La3Ga2 (I4/mmm), under biaxial strain of -3% in the (001) plane / WC / electronic DOS in a window of about ±0.2 eV centered on the Fermi energy 1.050 states/eV per atom / E(ε) − E(0) 4.367 meV/atom / mean in-plane stress (negative in compression) -0.745 GPa
PtPbPO6 (P312), on the lattice of PtPbAsO6 / MACE-MPA-0 (machine-learned potential) / lowest zone-centre optic mode frequency (negative when imaginary) 49.58 cm-1
In4P2AsSb (P3m1) / vdW-DF2 / G_VRH 19.93 GPa / modulus of elasticity (Hill average) 50.80 GPa / elastic constant C11 65.57 GPa / elastic constant C12 27.70 GPa / elastic constant C13 18.09 GPa / elastic constant C33 79.04 GPa
half-Heusler HfIrAs / GGA-PBEsol / heat of formation -0.87 eV atom⁻¹
Al6P4AsSb (P3m1) / r²SCAN / lowest zone-centre optic mode frequency (negative when imaginary) 46.87 cm-1 / direction-averaged lattice contribution to the thermal conductivity at 300 K 32.72 W/m·K / lattice thermal conductivity perpendicular to the c axis at 300 K 43.20 W/m·K / average lattice thermal conductivity of the isotopically pure crystal at 300 K 32.87 W/m·K
TiPdNiSn (F-43m) / r²SCAN / heat of formation -0.48 eV atom⁻¹
ordered Mg0.6Hg0.4Te (R3m) / HSE / electron effective mass m* 0.10 m0
ZrFe4Pd (F-43m) / HISS / cell volume per atom 14.6 A^3/atom
Li2AgBiBr6 (R3) / PET-MAD-S 1.6+D3(BJ) (machine-learned potential) (remark: without LO-TO splitting) / top zone-centre optical mode 240 cm-1
GaSb, under biaxial strain of -1.5% in the (110) plane / LDA / E(ε) − E(0) 4.783 meV/atom / mean in-plane stress (negative in compression) -1.873 GPa
Mg3Cd3Se2Te4 (P3m1), -0.5% biaxial strain in the (0001) plane / r²SCAN / cell parameter a 4.470 Å / unit cell dimension c 22.06 Å / D_calc 4.693 g/cc / mean NN distance 2.711 Å / minimum first-shell distance around Te 2.768 Å / distance from Te to its farthest first-shell neighbor 2.834 Å
CaThI4Br2 (C2) / rev-vdW-DF2 / calculated band gap 2.85 eV